With GGA-PBEsol, we obtain for TaTiFe4 (space group F-43m, No. 216) an elastic tensor component C44 of 112.0 GPa, a largest single-site spin moment (m_max) of 1.288 μB, a ν_VRH of 0.214, a polycrystalline longitudinal sound velocity of 5.114 km s⁻¹, a transverse acoustic velocity v_T in polycrystalline form of 3.084 km s⁻¹ and a Θ_D (elastic) of 440.0 K.
Calculations on strontium orthosilicate (Sr2SiO4) (space group I4/mmm, No. 139) with MACE-MPA-0 (machine-learned potential) yield an elastic tensor component C44 of 81.44 GPa, a ν_VRH of 0.236, a polycrystalline longitudinal sound velocity of 6.833 km s⁻¹, a transverse acoustic velocity v_T in polycrystalline form of 4.015 km s⁻¹ and a Θ_D (elastic) of 572.8 K.
With PET-OMAD-S (machine-learned potential), we obtain for LaPd2Al (space group R-3m, No. 166) an elastic tensor component C44 of 13.93 GPa, a ν_VRH of 0.381, a polycrystalline longitudinal sound velocity of 3.729 km s⁻¹, a transverse acoustic velocity v_T in polycrystalline form of 1.634 km s⁻¹ and a Θ_D (elastic) of 201.2 K.
Calculations on MgHg4S4Se (space group R3m, No. 160) with PET-OMAD-S (machine-learned potential) yield an elastic tensor component C44 of 10.93 GPa, a ν_VRH of 0.392, a polycrystalline longitudinal sound velocity of 3.284 km s⁻¹, a transverse acoustic velocity v_T in polycrystalline form of 1.386 km s⁻¹ and a Θ_D (elastic) of 158.7 K.
Calculations on Cd4SSe2Te (space group R3m, No. 160) with PET-OMAD-S (machine-learned potential) yield an elastic tensor component C44 of 34.12 GPa, a ν_VRH of 0.317, a polycrystalline longitudinal sound velocity of 3.804 km s⁻¹, a transverse acoustic velocity v_T in polycrystalline form of 1.970 km s⁻¹ and a Θ_D (elastic) of 231.7 K.
With PET-OMat-S (machine-learned potential), we obtain for IrAgCu2Al4 (space group P3m1, No. 156) an elastic tensor component C44 of 44.13 GPa, a ν_VRH of 0.332, a polycrystalline longitudinal sound velocity of 5.003 km s⁻¹, a transverse acoustic velocity v_T in polycrystalline form of 2.511 km s⁻¹ and a Θ_D (elastic) of 337.7 K.
Calculations on MgNb2Rh3 (space group P4/mmm, No. 123) with PET-OMat-S (machine-learned potential) yield an elastic tensor component C44 of 78.71 GPa, a ν_VRH of 0.335, a polycrystalline longitudinal sound velocity of 5.106 km s⁻¹, a transverse acoustic velocity v_T in polycrystalline form of 2.546 km s⁻¹ and a Θ_D (elastic) of 338.8 K.
With PET-OMat-S (machine-learned potential), we obtain for MgSc2In (space group P4/mmm, No. 123) an elastic tensor component C44 of 59.19 GPa, a ν_VRH of 0.255, a polycrystalline longitudinal sound velocity of 4.986 km s⁻¹, a transverse acoustic velocity v_T in polycrystalline form of 2.861 km s⁻¹ and a Θ_D (elastic) of 334.9 K.